Simulation summary

Calculations on gaseous MoCl4(OH)⁻ (triplet, anion of: tetrachloro(hydroxo)molybdenum) with r2SCAN-D4//ωB97X-D3(BJ) (remark: the singlet is spin-contaminated, so the true gap is probably about twice this) yield an electronic energy of the singlet relative to the triplet of 0.40 eV.
Calculations on BaPt2Cd4 intermetallic (space group P4_2/mnm, tetragonal) (r2SCAN structure) with r2SCAN + Boltzmann transport with a constant relaxation time (remark: this method missed its lab check on Hall coefficients for a constant mean free path) yield an ordinary weak-field Hall coefficient at 295 K (negative if electron-like) (field along a) of 1.88 ×10⁻¹⁰ m³/C, an ordinary weak-field Hall coefficient at 295 K (negative if electron-like) (field along c) of 4.15 ×10⁻¹⁰ m³/C and an ordinary weak-field Hall coefficient at 295 K (negative if electron-like) (averaged over directions) of 2.63 ×10⁻¹⁰ m³/C.
With scalar-relativistic PBE0, we obtain for an isolated pair of neutral H and Te atoms (lowest electronic state found, relative to the separate atoms) (remark: not checked against measurements) an interaction energy (0.05 Å apart) of 9689.1 eV, an interaction energy (0.07 Å apart) of 6046.6 eV, an interaction energy (0.1 Å apart) of 3509.1 eV, an interaction energy (0.125 Å apart) of 2427.1 eV, an interaction energy (0.15 Å apart) of 1772.3 eV and an interaction energy (0.2 Å apart) of 1058.7 eV.
With r2SCAN with HSE06 band edges, we obtain for an interstitial Mg atom in polar orthorhombic HfO2 (space group Pca2_1, orthorhombic) (with the pure elements as reservoirs) (remark: a lower state may be missing; not checked against measurements) a formation energy with Fermi level in mid gap of 1.05 eV and a most stable charge with Fermi level in mid gap of 2 e.
Calculations on CH3NH* → CH3* + NH* on Si-terminated IrSi(011) (lattice parameters b < a < c) with optB88-vdW//rev-vdW-DF2 (remark: the same calculation in rev-vdW-DF2 missed its lab check) yield an activation barrier from the adsorbed reactant of 2.72 eV.
Calculations on the reaction HexSH → C6H13S* + H* (by S-H scission, opening one of the surface's Si-O bonds; HexSH = hexanethiol) on methylated amorphous SiO2 (a model of SiOCH), with 2.8 Si-CH3 and 1.4 OH per nm² (1.45 nm² cell, gas at 10 Pa) with transition-state theory on HSE06-D3(BJ)//r2SCAN+rVV10 (remark: r2SCAN+rVV10 missed its lab check on sticking probabilities; one patch of a glass that a learned potential made; the product can fall back, so it assumes a further step that takes 1 s; the slab may have a lower form; with estimated vibrations) yield a log10 of the net rate per site in s⁻¹, ignoring competing reactions (150 °C) of -24.6, a log10 of the net rate per site in s⁻¹, ignoring competing reactions (250 °C) of -22.7, a log10 of the net rate per site in s⁻¹, ignoring competing reactions (350 °C) of -21.5 and a log10 of the net rate per site in s⁻¹, ignoring competing reactions (450 °C) of -20.5.
Calculations on a C atom (bonded to H and 2 O) of intact adsorbed HCOOH on amorphous Al2O3 bearing 7.2 fluorine atoms per square nanometer (coverage 0.90 per nm²) with r2SCAN on r2SCAN+rVV10 geometries (remark: one small patch, and a learned potential made the glass; the surface is metastable, as it has a lower form; less sure, as electrons probably drifted into a level that the hole pulls down) yield a Bader charge of C (with the core hole, counting its charge) of 0.59 e and an adsorbate's gain of Bader electrons with the core hole (which overstates the charge transfer) of 0.40.
With rev-vdW-DF2, we obtain for PtSi(011) (Si termination, axes b < a < c) with a SiH3 adlayer (1.58 nm² cell) a work function (5.1 per nm²) of 4.71 eV, a mean Bader charge per adsorbate (5.1 per nm²) of 0.11 e, a work function (5.7 per nm²) of 4.74 eV, a mean Bader charge per adsorbate (5.7 per nm²) of 0.14 e, a work function (6.3 per nm²) of 4.73 eV and a mean Bader charge per adsorbate (6.3 per nm²) of 0.17 e.
With HSE06, we obtain for a Si atom (bonded to 4 Si at 2.31 to 2.42 Å; 0.9 Å into the Si0.75Ge0.25 from the interface) in a stack of nitrided SiO2 on Si0.75Ge0.25(110) strained to Si (remark: one small model of the interface) an intrinsic-atomic-orbital (IAO) charge of Si (ground state) of -0.19 e.
With r2SCAN+rVV10, we obtain for an N atom (bonded to 2 Ta of the surface) of reacted NF3 (split into N (on Ta) and 3 × F (on Ta)) on bare cubic TaN(100), distorted (coverage 0.65 per nm²) (remark: the thin slab distorts; the surface is metastable, as it has a lower form; other products may be lower) a shortest bond length N-Ta (to the surface) of 1.83 Å, a longest bond length N-Ta (to the surface) of 1.92 Å and a height above the adsorbate-free surface's top heavy atom of 1.3 Å.
Calculations on an isolated system of one neutral beryllium atom and one neutral rhodium atom (lowest electronic state found, relative to the separate atoms) with scalar-relativistic PBE0 (remark: not checked against measurements) yield an interaction energy (0.125 Å apart) of 8311.1 eV, an interaction energy (0.15 Å apart) of 6015.1 eV, an interaction energy (0.2 Å apart) of 3538.1 eV, an interaction energy (0.25 Å apart) of 2289.2 eV, an interaction energy (0.3 Å apart) of 1530.2 eV and an interaction energy (0.35 Å apart) of 1044.3 eV.
With HSE06 + one-dimensional multiphonon theory, we obtain for the vacancy–Ga complex (V_O–Ga_Zn) in indium gallium zinc oxide (InGaZnO4) (space group P2/m, monoclinic) (with its cations ordered, on the O site with 2 Ga + 2 Zn neighbours at a mean 1.99 Å, net spin 1 μB at charge +2 and 0 μB at charge +1, in a metastable form at charge +2) (remark: one charge is never the lowest (negative U); the pair isn't bound at some charges; from an extrapolated curve; near or past the s-wave limit, so it only shows fast capture; such values missed their lab check badly, and real capture can be far faster) a direct multiphonon capture cross-section at 300 K (electron capture at charge +2) of 3.8e-12 cm², a direct multiphonon capture cross-section at 150 K (electron capture at charge +2) of 6.2e-12 cm², a direct multiphonon capture cross-section at 450 K (electron capture at charge +2) of 2.8e-12 cm², a direct multiphonon capture coefficient at 300 K (electron capture at charge +2) of 8.9e-05 cm³/s and an activation energy of the capture cross-section near 300 K (electron capture at charge +2) of -0.02 eV.
With r2SCAN molecular dynamics, we obtain for the recoil ejection of SiF from the surface of rearranged form of amorphous Si3N4 with F and NH (kick along the outward normal to the group SiF as a whole, which has 3 Si-N bonds to the surface and whose Si lies 1.49 Å below the highest atom, 1.16 nm² cell at 0 K, one trajectory after a recoil of 16.52 eV) (remark: a learned potential made the glass) a magnetic moment within the SiF's atomic spheres (at 6.61 fs) of 0.00 μB, a magnetic moment within the SiF's atomic spheres (at 13.58 fs) of 0.00 μB, a magnetic moment within the SiF's atomic spheres (at 22.93 fs) of 0.38 μB, a magnetic moment within the SiF's atomic spheres (at 33.41 fs) of 0.04 μB, a magnetic moment within the SiF's atomic spheres (at 46.91 fs) of 0.00 μB and a magnetic moment within the SiF's atomic spheres (at 63.41 fs) of 0.01 μB.
Calculations on triethylaluminium adsorbed on a full inhibitor layer of aniline (bound by aniline → C6H6N* + ½ H2; 1.9 per nm²), less one molecule per cell, on clean ruthenium (0001) surface (1.57 nm² cell) with r2SCAN+rVV10 (remark: not checked against measurements) yield a molecular adsorption energy (negative if bound) of -2.70 eV.
Calculations on an unsupported 8-cation-layer ZrO2 (101) slab cleaved from the centrosymmetric orthorhombic Pbcn phase (indexed on a 5.0 × 5.6 × 5.2 Å cell, with 2 H2O taken up on each face per 41 Å² cell) with one-shot HSE06 on r2SCAN+rVV10 orbitals and geometries (remark: not checked against measurements; the Pbcn crystal isn't quite a minimum; it may have no barrier to the lower form; sensitive to the arrangement of H; only metastable; the k-mesh can miss a band edge) yield an electron affinity (from the bulk band edge, mean of both faces) of 1.48 eV.
With CCSD(T)//ωB97X-D3(BJ), we obtain for the gas-phase dissociative electron attachment e⁻ + CH2C≡CH → CHCCH + H⁻ (parent molecule: propargyl radical) (remark: not checked against measurements) a thermochemical threshold energy at 0 K of 3.43 eV.
With transition-state theory on r2SCAN+rVV10, we obtain for the reaction RuO4 → RuO3* + O* at a full inhibitor layer of butylamine (bound by BuNH2 → C4H10N* + ½ H2; 5.6 per nm²) on pristine (100) surface of TiN (1.78 nm² cell, gas at 10 Pa) (remark: not checked against measurements; an unconfirmed saddle; other bonds change too; the inhibitors move aside, over an unknown barrier; with estimated vibrations) a log10 of the reverse rate constant in s⁻¹ (250 °C) of 11.7 and a log10 of the reaction probability per collision (250 °C) of 0.0.
With r2SCAN+rVV10, we obtain for the reaction [Cl]* + Hf(NMe2)4 → NMe2* + [Cl]Hf(NMe2)3 (Hf(NMe2)4 = tetrakis(dimethylamido)hafnium) at a full inhibitor layer of trichloro(propyl)silane (bound by Si(nPr)Cl3 → SiC3H7* + 3 Cl*; 1.3 per nm²) on clean tungsten (110) surface (1.48 nm² cell) (remark: not checked against measurements; from a constrained structure, not a true saddle) a transition-state energy (relative to the separated reactants) of -0.91 eV and an activation barrier (from the adsorbed state) of 0.65 eV.
With HSE06 + Boltzmann transport with a constant relaxation time, we obtain for YZnSn2 (space group P4/nmm) (r2SCAN structure) (remark: the same calculation in r2SCAN missed its lab check on Hall coefficients for a constant mean free path) an ordinary weak-field Hall coefficient at 295 K (negative if electron-like) (field along a) of 0.539 ×10⁻¹⁰ m³/C, an ordinary weak-field Hall coefficient at 295 K (negative if electron-like) (field along c) of 1.02 ×10⁻¹⁰ m³/C and an ordinary weak-field Hall coefficient at 295 K (negative if electron-like) (averaged over directions) of 0.698 ×10⁻¹⁰ m³/C.
With ωB97M-V//ωB97X-D3(BJ), we obtain for the gas-phase silylation RuCp2 + SiH4 → Ru(SiH3)Cp + CpH a Eckart tunneling factor at the highest transition state (100 °C) of 1, a Eckart tunneling factor at the highest transition state (200 °C) of 1, a Eckart tunneling factor at the highest transition state (300 °C) of 1 and a Eckart tunneling factor at the highest transition state (400 °C) of 1.
Calculations on gaseous MoCl5(py) (py: pyridine) with PBE0-D3(BJ) yield a dipole moment of 7.14 D, a HOMO energy of -7.21 eV, a calculated HOMO-LUMO gap of 2.50 eV, a zero-point energy of 258.7 kJ/mol, a standard entropy at 298 K of 512 J/(mol K) and a harmonic wavenumber of the strongest infrared band of 391 cm-1.
With r2SCAN+rVV10, we obtain for a single Li atom on free-standing graphene with a divacancy co-doped by N and O alternating over its 4 rim sites (remark: this method missed its lab check) a binding energy (at its deepest site, against the free atom, positive if bound) of 4.11 eV, an energy relative to bulk Li (at its deepest site) of -2.49 eV and an energy relative to an adatom on the pristine sheet (at its deepest site) of -2.72 eV.
With r2SCAN, we obtain for oxygen vacancy near the a-Al2O3/a-SiO2 interface (0.6 Å into the amorphous Al2O3 from interface 1, total charge +1, reaction: H in the O vacancy → the vacancy + H on a nearby anion) (remark: one path at one site in one model; only H's modes are counted; not checked against measurements) a zero-point correction to the forward barrier (with hydrogen) of -0.104 eV, a zero-point correction to the forward barrier (with deuterium) of -0.073 eV, a zero-point correction to the reverse barrier (with hydrogen) of -0.157 eV, a zero-point correction to the reverse barrier (with deuterium) of -0.111 eV, a zero-point correction to the reaction energy (with hydrogen) of 0.054 eV and a zero-point correction to the reaction energy (with deuterium) of 0.038 eV.
Calculations on CH2C_ads on iridium (111) with rev-vdW-DF2 yield a shortest bond from adsorbate C to surface Ir of 1.99 Å, a C-C bond length within the adsorbate of 1.42 Å and a C-H bond length within the adsorbate of 1.09 Å.